DFT results

| Crystal | Symmetry | Method | Result |
|---|---|---|---|
| tetragonal CSe2Ti2 | I4/mmm | rev-vdW-DF2 | density 4.559 g/cm³; mean distance to the nearest neighbour 2.292 Å; mean distance from Se to its 4 nearest neighbours 2.656 Å |
| Pt2Bi3P | P21 | DFT-PBEsol | density 12.75 g/cm³; mean distance to the nearest neighbour 2.571 Å; lattice constant a 6.490 Å; lattice constant b 6.469 Å; lattice constant c 6.517 Å; β of the conventional cell 93.94 ° |
| Ga2AlZn | Cm | DFT-PBE | density 5.126 g/cm³; mean distance to the nearest neighbour 2.508 Å; mean distance from Al to its 7 nearest neighbours 2.774 Å; mean distance from Zn to its 7 nearest neighbours 2.754 Å |
| tetragonal LaNbO8ScTa | I-4 | DFT-PBE | density 6.337 g/cm³; mean distance to the nearest neighbour 1.967 Å; lattice constant a 5.246 Å; lattice constant c 11.15 Å; mean distance from Nb to its 4 nearest neighbours 1.883 Å; mean distance from Ta to its 4 nearest neighbours 1.893 Å |
| monoclinic Pb6SSe2Te3 | Cm | DFT-r2SCAN | density 7.952 g/cm³; mean distance to the nearest neighbour 3.090 Å; lattice constant a 23.20 Å; lattice constant b 4.472 Å; lattice constant c 7.753 Å; β of the conventional cell 109.5 ° |
| monoclinic HfO6SiSn | P2 | DFT-PBEsol | density 3.889 g/cm³; mean distance to the nearest neighbour 1.760 Å; lattice constant a 5.598 Å; lattice constant b 6.311 Å; lattice constant c 5.704 Å; β of the conventional cell 116.8 ° |
| monoclinic Al10As2P5Sb3 | Pm | DFT-PBEsol | density 3.342 g/cm³; mean distance to the nearest neighbour 2.427 Å; lattice constant a 6.997 Å; lattice constant b 4.050 Å; lattice constant c 16.64 Å; β of the conventional cell 98.05 ° |
| Cs2ZnCdCl3Br3 | P3m1 | DFT-PBE | density 3.880 g/cm³; mean distance to the nearest neighbour 2.831 Å; lattice constant a 7.676 Å; lattice constant c 6.623 Å; mean distance from Cd to its 6 nearest neighbours 2.727 Å; mean distance from Zn to its 6 nearest neighbours 2.596 Å |